[transition-state theory on r2SCAN+rVV10] clean W(110), bis(tert-butylimido)bis(dimethylamido)molybdenum adsorbed on a full inhibitor layer of butanal (bound by butanal → C4H7O* + ½ H2; 4.0 per nm²), lateral cell area: 1.48 nm² (remark: not checked against measurements; with estimated vibrations): common logarithm of k_des in s⁻¹ for the molecularly adsorbed species leaving intact at 150 °C = 12.3
[DFT (PBEsol)] SrIrP (#198), r2SCAN lattice parameters and atomic positions: ballistic-limit conductance per cross-sectional area, current crossing the (001) plane = 0.185 ×10¹⁵ S/m², ballistic-limit conductance per cross-sectional area, current crossing the (110) plane = 0.193 ×10¹⁵ S/m², ballistic-limit conductance per cross-sectional area, current crossing the (111) plane = 0.204 ×10¹⁵ S/m²
[r2SCAN + a Boltzmann size-effect model] L21 Pd₂ScAl, (001)-oriented single crystal, current in the (001) plane at 90° to [110], completely diffuse boundary scattering at the surfaces (remark: not checked against measurements; its bulk resistivity comes from a calculation that missed its lab check; the lattice has imaginary phonons at 295 K in one or more functionals): electrical resistivity as a 5 nm thin film at 295 K = 27.1 μΩ cm, electrical resistivity as a 10 nm thin film at 295 K = 24.0 μΩ cm, electrical resistivity as a 20 nm thin film at 295 K = 22.5 μΩ cm
[HSE06-D3(BJ)//r2SCAN+rVV10] AlN(0001), with NH2 on three in four of the top Al atoms and NH3 on the rest, reaction N-H* + MoCp2H2 → N-MoH2(C5H5)* + CpH (MoCp2H2 = bis(cyclopentadienyl)dihydridomolybdenum), 1.00 nm² cell (remark: r2SCAN+rVV10 missed its lab check on barriers; the polar slab has an unscreened field): energy barrier with respect to the adsorbed state = 3.48 eV, ΔE_TS (vs. separated reactants) = 2.74 eV
[LAK + Landauer transport] Al₃Sc(111)/N/Al₃Sc(111) contact (L1_2 leads, 3.5 N atoms/nm²), from the lower lead upward, close-packed rows aligned, the leads mutually twinned (remark: the same calculation in r2SCAN missed its lab check on sharp joins of pure metals; an idealized interface): ASR (area-specific resistance) = 1.71 fΩ m², average reflection probability R = 47.9 %, area-normalized Landauer conductance = 0.2810 ×10¹⁵ S/m²
[rev-vdW-DF2] surface-bound CO on the (0001) facet of ruthenium, simulation cell of 1.02 nm² in the surface plane (remark: a forced packing, past saturation): surface work function at 17.7 adsorbates/nm² = 7.14 eV, mean net charge per adsorbate from Bader analysis, coverage 17.7 per nm² = -0.21 e
[r2SCAN+rVV10] amorphous SiO2 with 4.1 OH per nm², MoOCl4 adsorbed on a full inhibitor layer of ethanol (bound by EtOH + OH* → C2H5O* + H2O; 3.4 per nm²), less one molecule per cell,, 1.45 nm² cell (remark: not checked against measurements; one patch of a glass that a learned potential made; the slab has a lower form): molecular adsorption energy (negative if bound) = -1.00 eV
[transition-state theory on r2SCAN+rVV10] SiBCN (amorphous, 8 at% H, model formula Si₂₈B₂₄N₅₄C₈H₁₀), one CO molecule, one cell's bottleneck, 7 Si/2 B/9 N ring, center 1.65 Å from nearest pristine-glass atom, min. contact 1.93 Å (C–H) (remark: not checked against measurements; the glass is a bond-switching model; may hold only below about 10^4 Pa; for the intact gas, which may also react with the glass; uncertain by an order of magnitude or more; a real film may be far more permeable): log10 of that cell's dilute-gas permeability in mol/(m s Pa) at 25 °C = -25.3
[scalar-relativistic r2SCAN] isolated neutral Zn–Y diatomic system, most stable electronic state found within the spin-unrestricted approach: number of excess majority-spin electrons at a distance of 2 Å = 3, number of excess majority-spin electrons at a distance of 2.2 Å = 3, number of excess majority-spin electrons at a distance of 2.4 Å = 3, number of excess majority-spin electrons at a distance of 2.6 Å = 3
[hybrid DFT (HSE06)] β-Ga2O3 (C2/m), F on O's site next to a vacancy of Ga, in its lowest form at each charge (remark: not checked against measurements): algebraically smallest eigenvalue of P_ij, the elastic dipole tensor, in the -2 charge state with E_F at the valence-band edge (positive if the crystal expands) = -15.2 eV, elastic dipole P_mid (intermediate eigenvalue, positive for outward expansion of the crystal), charge -2, E_F = VBM = 4.0 eV, P_1 in the -2 charge state for E_F = E_v (elastic dipole principal values ordered P_1 ≥ P_2 ≥ P_3, positive for dilatation of the crystal) = 8.2 eV
[LC-ωPBE-D3(BJ)/SMD//B3LYP-D4] aqueous GeF₃-SnH₃ + HF reaction (Ge–Sn cleavage, GeSn cluster model), 3 added explicit waters, c(etchant) = 1 mol/L, along the associative path (remark: this method missed its lab check; the change with temperature is unreliable): log₁₀(k_TST/s⁻¹) per bond (80 °C, [etchant] = 1 M) = -18.5
[a collision-limit estimate on ωB97M(2)//PBE0-D3(BJ) with Lindemann falloff] the gas-phase reaction C2H6 → C2H5 + H (remark: not checked against measurements): log10 of the upper-bound rate coefficient in s⁻¹ (300 °C, 100 Pa N₂ buffer gas) = -21.1
[DFT-LDA] tetragonal (P42/nmc) Hf0.5Zr0.5O2 with Ca on 6.25% of the cation sites and compensating vacancies on 3.12% of the O sites, clamped to the polar phase's (001) plane at 0% biaxial strain, in its own lowest orientation, one quasi-random Hf15Zr15Ca2O62 cell (remark: not checked against measurements; the tetragonal cell is distorted, and is tetragonal only on average): shortest cell edge in the pseudocubic setting = 5.002 Å, intermediate pseudocubic lattice constant = 5.037 Å, pseudocubic long-axis length = 5.201 Å
[HSE06//r2SCAN+rVV10] initially bare In₂O₃(111) slab in the bixbyite structure with 3.4 O/nm² removed and 2 Br added in place of each, lateral cell area of 1.78 nm² (remark: a rebuilt layer, which a real surface needn't reach): energy of the highest occupied electronic state in the slab's upper half, with the vacuum level at zero = -8.07 eV, LUMO level of the upper half of the slab relative to vacuum = -4.49 eV
[r2SCAN-D4//PBE0-D3(BJ)] the gas-phase reaction SiMe3(OMe) + HF → SiMe2F(OMe) + CH4 (remark: not checked against measurements; the barrier from the reactants' complex may be much higher): one-step enthalpic barrier at 298 K, measured from the isolated reactants = 108.4 kJ/mol
[ωB97M-V//ωB97X-D3(BJ)] gas-phase dissociative ionization e⁻ + ZrCl3(SMe) → ZrCl3⁺ + SMe + 2 e⁻ (remark: not checked against measurements): thermochemical threshold at 0 K = 11.40 eV
[LAK on r2SCAN geometries] reduced-density amorphous InGaZnO₄ (ρ = 4.75 g cm⁻³), In atom (neighbours O at 2.12, 2.12 and 2.13 Å; nearest metal In at 3.25 Å; 2.36 Å from the defect) with the most spin in its sphere at an O vacancy (charge +1; the missing O was bonded to 3 In and 1 Ga; nearest metals In at 2.3 Å, Ga at 2.3 Å, In at 2.4 Å, In at 2.5 Å and In at 3.6 Å) (remark: not checked against measurements; a learned potential made the glass; the isotropic part lacks core polarization; this form is never the stable one in HSE06): A_iso(¹¹⁵In) = 2388 MHz, principal value of A(¹¹⁵In) with the smallest magnitude = 2307 MHz, second-strongest principal hyperfine coupling to the indium-115 nucleus = 2309 MHz, ¹¹⁵In hyperfine coupling tensor principal component (largest in magnitude) = 2549 MHz
[r2SCAN+rVV10] hydrogenated amorphous Si network (H₁₂Si₁₀₈) in which 10% of the atoms are H, reaction Si-Si + HF → Si-F + H-Si of one molecule with one Si-Si bond, for a typical Si–Si bond of 2.36 Å, with 4 Si neighbors on the attacked atom and 4 on the leaving atom, whose other bonds make angles of 88°, 102° and 111° with this bond (remark: barely checked against measurements; a learned potential made the glass; some cells of the glass have a lower form; probably about 0.2 eV too low, to judge by coupled cluster on molecules; the highest of 2 saddles): relative TS energy ΔE_TS (w.r.t. the gas-phase reactant and guest-free glass) = 1.60 eV
[DFT (r2SCAN)] aluminum antimonide (#216), CTB on (111), rotation twin, 3% compression along the plane normal, enthalpy at that constant normal stress (remark: not checked against measurements): planar fault energy = 19.7 mJ/m²
[r2SCAN+rVV10//rev-vdW-DF2] reaction O2* → 2 O* on Ir(111) precovered with 1.9 (MeCp) per nm², simulation cell of 1.61 nm² in the surface plane (remark: not checked against measurements): reaction energy for separately adsorbed reactants and products = -2.52 eV
[r2SCAN-D4//rev-vdW-DF2] gaseous MgC11H21NO3 in the saturated vapor over solid Mg2(dmamp)2(acac)2, molecular crystal, space group P1̄, Z = 1 in the primitive cell (remark: the same calculation in rev-vdW-DF2 missed its lab check on differences between like compounds; melting and decomposition are ignored; this method overstates metal-organics' vapor pressures, on average over tenfold): vapour-phase mole fraction at the temperature where the vapour pressure reaches 1 Torr = 5.9e-10
[LAK + Boltzmann transport with a constant relaxation time] TaRuSi (Ima2), r2SCAN structure, axes c < a < b (remark: the same calculation in r2SCAN missed its lab check on Hall coefficients for a constant mean free path; so anisotropic that a polycrystal's value can lie far from the mean): ordinary low-field Hall coefficient R_H for B ∥ a at 295 K (negative for electrons) = -12.3 ×10⁻¹⁰ m³/C, low-field Hall coefficient R_0 for H ∥ b at T = 295 K = -6.54 ×10⁻¹⁰ m³/C, low-field ordinary R_H (295 K, H ∥ c) = -0.167 ×10⁻¹⁰ m³/C, 295 K ordinary Hall coeff. (low field, avg. over directions, − for electrons, + for holes) = -6.33 ×10⁻¹⁰ m³/C
[RPBE] pseudomorphic Fe film on Ir(100) (remark: the same calculation in r2SCAN+rVV10 missed its lab check on wetting): differential formation energy per atom of monolayer 1, unstrained bulk metal reference (wetting if negative) = -0.20 eV, formation energy per atom of monolayer 2 relative to the unstrained bulk metal = 0.03 eV, formation energy per atom of monolayer 3 relative to the unstrained bulk metal = -0.02 eV, Δγ for the first monolayer, bulk-metal reference = -0.42 J m-2, cohesive energy per atom of the first monolayer on the substrate, including film–substrate bonding, vs. free atoms (positive = bound) = 4.47 eV, energy per atom to bury the first monolayer beneath the top substrate layer = -0.02 eV
[PW6B95-D3(BJ)//ωB97X-D3(BJ)] intermediate in the gas-phase ligand-exchange reaction In(CH₃)₃ + AlH₃ → InH(CH₃)₂ + AlH₂(CH₃), singlet, with both the reactant and the product bonds (remark: not checked against measurements): ΔH(298 K) relative to separated reactants = -110.2 kJ/mol